DFT results

According to TASK, a V_O–H pair near the SiO2/GaN(1-100) heterointerface (0.7 Å into the amorphous SiO2 from interface 1) (remark: one site in one model; one charge is only metastable; the passivant doesn't stay bonded at the defect; its depth differs with its charge; the same calculation in HSE06 missed its lab check) has a thermodynamic charge transition level ε(+2/+1) referenced to the GaN valence band maximum of -0.74 eV.